Computed values

MACE-MPA-0 (machine-learned potential) predicts that B2 CoSi has a relative total energy (P213 phase taken as zero) of 175.7 meV per atom.